Simulation summary

| compound | symmetry | case | method | remark | result |
|---|---|---|---|---|---|
| monoclinic HfO2, space group P21/c | - | in-plane lattice fixed to the polar phase's (111) plane at -1% biaxial strain, most stable orientation of this phase | r²SCAN+rVV10 | not checked against measurements; the monoclinic phase is strongly distorted | shortest axis of the pseudocubic unit cell 5.033 angstrom; intermediate pseudocubic lattice constant 5.151 angstrom; maximum pseudocubic lattice parameter 5.363 angstrom |
| Al4 Ca1 | #139 | off-stoichiometric, +0.2 at.% Ca | r²SCAN + dilute-defect thermodynamics | this method missed its lab check on diffusion in compounds | Q_eff for basal-plane diffusion via Al vacancies at 300 °C, E_f + E_m 0.46 eV; effective activation energy for diffusion in the basal plane via the Ca antisite-vacancy pair at 300 °C (formation + migration) 1.48 eV; basal-plane apparent activation energy for diffusion by the Al interstitial mechanism at 300 °C, formation plus migration 2.79 eV |
| TaC | Fm-3m | Ge migration by the vacancy mechanism, on C's site, paired with a vacancy of C | r2SCAN | not checked against measurements | E_b(solute–vacancy), with E_b > 0 for attraction 0.03 eV |
| Si(100)-(2×1) with every dimer capped by one OH and one H, the OH groups aligned on one side of the row | - | surface O atom (bonded to H and Si, and to B of the adsorbate; donating an H bond to O; 0.1 Å below the adsorbate-free surface's top heavy atom) beside intact adsorbed BCl3, coverage 0.85 × 10¹⁴ cm⁻² | r²SCAN on r²SCAN+rVV10 geometries | at best metastable, as a reacted form is lower | ground-state partial charge on O from Bader analysis -1.57 e; O Bader charge (core-hole state, incl. hole charge) -0.97 e |
| surface reaction of acac ligands with adsorbed N2H4 to adsorbed Hacac and NH2NH on Ni(111) | - | Hacac: acetylacetone (enol), acac: acetylacetonate | RPBE//rev-vdW-DF2 | - | activation energy relative to the separately adsorbed reactants 0.55 eV |
| NbTe4 (niobium tetratelluride) | #124 | r2SCAN lattice parameters and atomic positions | LAK + Boltzmann transport with a constant mean free path | not checked against measurements; without dispersion, so weakly bound layers or chains may lie too far apart | three-axis average of the transverse orbital MR at a field-mean free path product of 100 T nm 1.4 %; three-axis average of the transverse orbital MR at a field-mean free path product of 1000 T nm 36 %; longitudinal orbital magnetoresistance Δρ/ρ at Bℓ = 100 T nm, averaged over three axes 0.81 %; longitudinal orbital magnetoresistance Δρ/ρ at Bℓ = 1000 T nm, averaged over three axes 23 % |
| bare TiN(100) | - | reaction MoCl5 → MoCl4* + Cl* at a full inhibitor layer of 1,2,4-triazole (bound by triazole → C2H2N3* + ½ H2; 5.6 per nm²), less one molecule per cell,, 1.78 nm² cell | r²SCAN+rVV10 | not checked against measurements | energy change of reaction from isolated reactants to adsorbed products -2.91 eV |
| gas-phase silylation Ti(N(CH3)2)2Cl2 + SiH4 → Ti(N(CH3)2)2(SiH3)Cl + HCl | - | - | ωB97M-V//ωB97X-D3(BJ) | not checked against measurements | enthalpy of the singlet transition state relative to the separated reactants at 298 K 194.4 kJ/mol |
| gas-phase reaction [InCl2Br]2 → 2 InCl2Br | - | - | ωB97M(2)//PBE0-D3(BJ) | - | dissociation enthalpy ΔH at 298 K 126.4 kJ/mol |
| amorphous InGaZnO4 | - | one H2 molecule, at one cell's bottleneck, centred 1.51 Å from the nearest atom of the undisturbed glass, closest contact H to O 1.86 Å | rev-vdW-DF2 on r²SCAN+rVV10 geometries | not checked against measurements; a learned potential made the glass; bonds of the glass change; for the intact gas, which may also react with the glass; the gas reacts beyond the saddle | E_TS − E_gas for permeation (TS: highest point of the easiest path through the glass, gas: free-gas reference state) 1.79 eV; activation energy for diffusion, from the most stable site to the top of the easiest path through the glass 1.65 eV |
| Mo(NtBu)2(NMe2)2 adsorbed on bare Co(0001) | - | molecularly adsorbed at 0.68 per nm² | r²SCAN+rVV10 | partly dissociated, with a bond stretched by over 18% | q_ads (Bader, net) -0.81 e; work function change upon adsorption -1.55 eV; unsigned net spin moment of the adsorbate by Hirshfeld population analysis 0.36 μB |
| bare W(110) slab | - | bis(tert-butylimido)bis(dimethylamido)molybdenum adsorbed on a full inhibitor layer of trimethoxy(propyl)silane (bound by Si(nPr)(OMe)3 → SiC5H13O2* + CH2O* + ½ H2; 2.0 per nm²), 1.48 nm² surface unit cell | r²SCAN+rVV10 | - | shortest H(molecule)–H(inhibitor) distance 2.06 angstrom; z(Mo, precursor) − z(top heavy atom, undisturbed layer) 1.5 angstrom; Q_Bader(adsorbate) 0.00 e |
| SiH(NMe2)3 adsorbed on bare Ti(0001) | - | coverage 0.84 per nm², intact | r²SCAN+rVV10 | the slab's magnetism is unchecked; the slab's magnetism is probably much exaggerated; at best metastable, as a reacted form is lower in r2SCAN+rVV10 | substrate deformation energy E_def,sub 0.46 eV; deformation energy of the adsorbate 0.90 eV; interaction energy of the deformed adsorbate and surface -2.47 eV; E_c^nl contribution to E_ads -0.75 eV |
| TiSi2 (titanium disilicide) | #70 | Zn in solid solution, element-rich limits at μ_i = μ_i(pure element) or where a vacancy formation energy reaches zero, other compounds neglected | RPBE on r²SCAN geometries | the same calculation in r2SCAN missed its lab check | Ti-rich equilibrium activation enthalpy of diffusion via V_Si, with its most stable site as the zero of energy 2.20 eV; equilibrium activation energy for diffusion by the Si vacancy mechanism, relative to its most stable site (Si-rich limit) 2.98 eV |
| Rh(111): cyclo[C(CH3)CH2CH2CH2CH2]* → cyclo[C(CH3)CH2CH2CH2CH]* + H* | - | - | harmonic transition-state theory on rev-vdW-DF2 | this method missed its lab check on barriers | log10 of the forward rate coefficient in s⁻¹ at 200 °C 10.8; log10 of the forward rate coefficient in s⁻¹ at 300 °C 11.2; log10 of the forward rate coefficient in s⁻¹ at 400 °C 11.4; log10 of the reverse reaction rate per site in s⁻¹ at unit coverages and 300 °C 5.7 |
| the transition state of the gas-phase reaction Ti(N(CH3)2)4 + SiH(NH2)3 → TiH(N(CH3)2)3 + Si(NH2)3(N(CH3)2) | - | singlet path; second reactant: a molecular model of a hydride on nitride; surface modeled: silicon nitride | ωB97X-D3(BJ) | - | incipient Si–N bond distance 2.36 angstrom; Mayer bond order of the forming Si-N bond 0.26 |